Simulation summary

Task: estimate the PBEsol result for the Mn-W-Cr compound MnWCr10 (P-1, triclinic).
Answer: bulk modulus 285 GPa